Computed values

formula  symmetry  case  theory  remark  result
Y₃Ru₂Au  P4/mmm  -  optB86b-vdW  -  density of states within about 0.4 eV of the Fermi energy 0.522 states/eV per atom
SnS₂ (tin disulfide)  R3̄m  two-dimensional (2D) nanosheet, 2 layers  HSE06+D3  -  effective mass of electrons 0.35 m0
Sr₈Rh₅  Pm3̄m  neutral missing rhodium atom (site 3 of 3), 26-atom cell  mBEEF  -  density of states within about 0.4 eV of the Fermi energy 0.626 states/eV per atom
YbSi₃  I4/mmm  neutral hydrogen interstitial, 64-atom cell, Yb-rich  MACE-MPA-0 (machine-learned potential)  -  energy of formation 0.71 eV
Sr₅Ca  Pmmn  zirconium dopant on a calcium site, 1 in 4  DFT-r2SCAN  doubtful: the moment doesn't fit the electron count, so bands are partly filled on this k-mesh  net spin magnetisation per cell 9.501 Bohr magnetons; maximum site-projected spin moment 2.568 Bohr magnetons
Pt₄Sn  I4/m  -  DFT-HSE06  doubtful: it includes the strain energy of another functional's geometry  formation energy -0.34 eV/atom
YHSe₂  P2₁/m  two-dimensional (2D) nanosheet, 2 layers  N12-SX  -  calculated direct band gap 3.129 eV
heazlewoodite (nickel subsulfide)  -  (0001) surface plane, 4.7 Å film  DFT-r2SCAN  -  work function Φ 5.39 eV
Y₃FeAl₃Sn₂  P6̄2m  (101̄0) surface plane, 12.4 Å film  DFT-r2SCAN  -  mean distance to the closest neighbouring atom 2.725 Å; slab thickness between the outermost nuclei 10.81 Å; separation of the closest pair of atoms 2.574 Å
beta-manganese tetraborate  -  silicon dopant on a boron site (site 1 of 2), 1 in 16  DFT (LDA)  -  net spin magnetisation per cell 19 Bohr magnetons; maximum site-projected spin moment 4.346 Bohr magnetons
ZrTiPdIn  P4mm  (110) surface plane, 8.5 Å film  r²SCAN+SOC  -  density of states within about 0.2 eV of the Fermi energy 1.027 states/eV per atom
Ca2AuZn4Si3  P-4m2  -  DFT-HSE06  -  density of states within about 0.4 eV of the Fermi energy 0.208 states/eV per atom
Ta₂WGe₃Si₃  C2  -  r²SCAN+D3(BJ)  -  density of states within about 0.2 eV of the Fermi energy 0.245 states/eV per atom
In₃P₂As  Cc  (010) surface plane, 12.6 Å film  DFT-r2SCAN  -  calculated direct band gap 1.257 eV
YHfNi₂Al₄  Amm2  (010) surface plane, 4.1 Å film  AM05  -  work function Φ 3.74 eV
MgAg₂TeSe₄  Imma  (110) surface plane, 8.3 Å film  DFT-HSE06  doubtful: it includes the strain energy of another functional's geometry  surface formation energy 0.22 J/m²
MoReS3Se  P2/m  sheet, 2 layers  HSE06+D3(BJ)  -  calculated band gap 0.00 eV
Rb₄Al₂InGa₃  Cm  -  DFT-HSE06  -  density 3.727 g/cm^3; mean distance to the closest neighbouring atom 3.011 Å; cell length a 9.073 Å; unit-cell parameter b 15.57 Å; c 6.339 Å; β angle of the conventional unit cell 134.3 deg
Ca₃Cu₂Zn₂P₄  P3̄m1  antimony dopant on a phosphorus site (3-fold site), 1 in 12  DFT (LDA)  doubtful: it includes the strain energy of another functional's geometry  ΔE_sub 1.11 eV
Sr₂MgZn  Fm3̄m  (110) surface plane, 11.2 Å film  r²SCAN+D3(BJ)-ATM  -  calculated band gap 0.00 eV
Cs4H3Br  Pmmm  -  DFT-PBEsol  -  formation energy -0.60 eV/atom
ZrCo₃Si₂  P6/mmm  gallium dopant on a silicon site, 1 in 12  r²SCAN+SOC  -  density of states within about 0.4 eV of the Fermi energy 0.567 states/eV per atom
Rh₅Sn₃  Cmmm  indium dopant on a tin site (8-fold site), 1 in 12  r²SCAN+SOC  -  density of states within about 0.4 eV of the Fermi energy 0.544 states/eV per atom
TlInF₃  I4/mmm  -  r²SCAN+rVV10  -  directional harmonic mean hole mass ⟨1/mh*⟩⁻¹ 2.821 m0
Co2AlSi2  P-3m1  Mo substituting for Al, 1 in 6  DFT-HSE06  -  ΔE_sub 2.32 eV
orthorhombic tungsten diphosphide  -  zirconium dopant on a tungsten site, 1 in 12  r²SCAN+SOC  doubtful: it includes the strain energy of another functional's geometry  ΔE_sub -1.26 eV
scheelite YLF  -  (001) surface plane, 13.3 Å film  DFT-HSE06  -  surface formation energy 0.68 J/m²
Zr₈Ga₄BC₃  R3̄m  -  DFT-PBEsol  -  formation energy -0.72 eV/atom
VSnSSe₃  Pm  two-dimensional (2D) nanosheet, 2 layers  rev-vdW-DF2  -  magnetization M 0.15 μB/atom
MgV₂O₆ (magnesium metavanadate)  C2/c  (001) surface plane, 10.8 Å film  DFT-r2SCAN  -  E_vac − E_VBM 8.56 eV
Bi₂SSeI₂  -  tellurium dopant on an iodine site (site 2 of 2) in a sheet, 1 in 12  DFT-HSE06  -  calculated maximum bandgap in the neighbourhood of the Fermi energy 1.563 eV; calculated energy gap between occupied and unoccupied states 0.668 eV; net spin magnetisation per cell 1 Bohr magnetons; maximum site-projected spin moment 0.438 Bohr magnetons
Hf₂CuGe₂  C2/m  (001) surface plane, 8.6 Å film  DFT-HSE06  -  density of states within about 0.2 eV of the Fermi energy 0.356 states/eV per atom